Q: What does HSE06 on r2SCAN geometries give for an O atom (bonded to 2 Ga and 1 Zn; 2.70 Å from the defect) at an O vacancy holding two H (charge 0; as two H on metals; the missing O was bonded to 2 In and 1 Ga; nearest metals In at 2.0 Å, Ga at 2.0 Å, In at 2.9 Å, Ga at 3.6 Å and Ga at 3.9 Å) in amorphous InGaZnO₄ (remark: such values missed their lab check; a learned potential made the glass; includes a lasting rearrangement of the glass)?
A: The ¹⁷O C_Q is 5.45 MHz.